{"compound": "MoW2O9", "space_group": "P-3m1", "method": "GGA-PBEsol", "remark": "doubtful: the gap is so narrow that the bands may be inverted", "hole mass (harmonic mean over directions) [m_e]": 1.681}
{"compound": "triclinic Zr2Zn4SiGeN8", "space_group": "P1, No. 1", "method": "r²SCAN", "remark": "doubtful", "hole mass (harmonic mean over directions) [m_e]": 2.884}
{"compound": "cubic ScGa intermetallic", "space_group": "Pm-3m, No. 221", "system": "(110) slab, 9.5 Å thick layer", "method": "r²SCAN", "remark": "doubtful: it includes the strain energy of another functional's geometry", "surface energy [J/m²]": 1.2}
{"compound": "orthorhombic ferric vanadate", "space_group": "Cmcm, No. 63", "system": "molybdenum substitutional on vanadium, 1/6 substitution", "method": "GGA-PBE", "remark": "not the ground state", "lattice constant a [Å]": 5.704, "lattice constant b [Å]": 8.450, "lattice constant c [Å]": 6.241, "mean distance from the doped site to its 4 nearest neighbours [Å]": 1.783, "change in volume per atom [%]": 1.549}